gaseous ScI, name: scandium monoiodide / CCSD(T)//ωB97X-D3(BJ) (remark: not checked against measurements; a ground state's spin is unsure) / vertical ionization potential: 6.45 eV / adiabatic IP: 6.45 eV / AEA: 1.48 eV
one hydrogen atom introduced into the amorphous Ti35Si22N43 structure, single structural model, most stable position, neighboring titanium atoms at 1.82, 1.90 and 2.07 Å, no zero-point correction / PBEsol on rescaled r²SCAN geometries (remark: not checked against measurements; a learned potential made the glass) / absorption energy per atom at the most stable site relative to H2 gas: -0.62 eV
H3O⁺-mediated Si–O bond hydrolysis in Si(OH)2F–OSi(OH)3 (SiO2 cluster model) in aqueous solution, microsolvated by 3 extra waters, 1 mol/L etchant, associative route / r²SCAN-D4/SMD//B3LYP-D4 (remark: this method missed its lab check; in ωB97M-V/SMD it lies below a neighboring minimum, so is no barrier from that side; probably too high, as the hydronium must stay beside the bond) / free energy of the hydrogen-transfer transition state TS2 with respect to the isolated reactants at 25 °C: 55.6 kJ/mol / G(TS3, H transfer) − G(isolated reactants) at 25 °C: 67.8 kJ/mol / Gibbs free energy of the fourth transition state (Si-O bond cleavage) relative to the separated reactants at 25 °C: 69.6 kJ/mol
gas-phase ion-pair formation e⁻ + MgCl(OtBu) → Mg(OtBu)⁺ (rearranged) + Cl⁻ + e⁻ / r²SCAN-D4//ωB97X-D3(BJ) (remark: not checked against measurements) / thermodynamic threshold energy at 0 K: 8.24 eV
α-cristobalite SiO2(101) with 4.9 single silanols per nm², N atom (in C12H31MoN4; bonded to C and Mo) of the adsorbed product of the step O-H* + Mo(NtBu)2(NMe2)2 → O-Mo(NtBu)(NHtBu)(NMe2)2*, coverage 0.61 per nm² / r²SCAN ΔSCF on r²SCAN+rVV10 geometries (remark: its lab check passed, but had no case like this; the product may have lower forms) / N 1s BE (vs. E_vac of the adsorbate-free surface, one-point calibration to experiment): 403.34 eV
Al(CH3CH(CH2)CH3)Cl on the Al/Ni-terminated NiAl(110) surface / RPBE//rev-vdW-DF2 (remark: the same calculation in rev-vdW-DF2 missed its lab check) / formation energy relative to Al(s), CH4(g), HCl(g) and H2(g): 1.50 eV
a-InGaZnO (In:Ga:Zn = 5:1:6), Zn atom (bonded to 4 O at 1.95 to 2.04 Å) (the lower in coupling of 2 such), melt-quench model no. 4, without defects / HSE06 on r²SCAN geometries (remark: such values missed their lab check; a learned potential made the glass) / QCC C_Q for Zn-67: 10.4 MHz
lanthanum osmium arsenide (LaOs4As12) (Im-3, no. 204), r2SCAN-optimized geometry / r²SCAN / ballistic conductance per unit area across the (001) plane: 0.231 ×10¹⁵ S/m² / ballistic conductance per unit area across the (110) plane: 0.236 ×10¹⁵ S/m² / ballistic conductance per unit area across the (111) plane: 0.248 ×10¹⁵ S/m²
Al2O3 (amorphous, 7.2 surface OH per nm²), surface Al atom (bonded to 4 O; 3.0 Å below the surface's top heavy atom; one of 4 alike) / r²SCAN ΔSCF on r²SCAN+rVV10 geometries (remark: one small patch, and a learned potential made the glass; the surface is metastable, as it has a lower form) / binding energy offset of the aluminum 2p3/2 photoemission peak from the substrate's own peak: 0.11 eV / initial-state component of the Al 2p3/2 binding energy shift with respect to the substrate line: -0.15 eV / final-state component of the Al 2p3/2 CLS (referenced to the substrate line): 0.26 eV
bare Si(100), with buckled dimers (p(2×2)), Cl atom (bonded to Si of the surface) of reacted SiH3Cl (split into SiH3 (on Si) and Cl (on Si)), coverage 0.85 per nm² / HSE06 ΔSCF on r²SCAN+rVV10 geometries (remark: its lab check passed, but had no case like this; other products may be lower) / Cl 2p3/2 BE (vs. E_vac of the adsorbate-free surface, one-point calibration to experiment): 203.96 eV
unimolecular decomposition RhFCl⁻ → F⁻ + RhCl in vacuum / ωB97M-V//ωB97X-D3(BJ) (remark: not checked against measurements) / E_diss at 0 K: 3.53 eV
gas-phase reaction W(NEt2)5 → W(NHEt)(NEt2)4 + C2H4 / transition-state theory on PBE0-D3(BJ) (remark: not checked against measurements) / log10 of the first-order rate coefficient at the high-pressure limit, in s⁻¹, at 200 °C: -15.8 / log10 of the first-order rate coefficient at the high-pressure limit, in s⁻¹, at 300 °C: -10.6 / log10 of the first-order rate coefficient at the high-pressure limit, in s⁻¹, at 400 °C: -7.0